Calculated properties

Calculations on monoclinic Mg2Hf2AsP3 [Pm] (at 1.5 GPa) with MACE-MPA-0 (machine-learned potential) (remark: without LO-TO splitting) yield a highest zone-center phonon frequency of 311 cm-1. With PBEsol, we obtain for tetragonal cesium molybdenum fluoride (Cs2MoF5) [P4/mmm] (-0.75% biaxial strain in the (001) plane) (remark: not the ground state; without LO-TO splitting) a highest zone-center phonon frequency of 503 cm-1.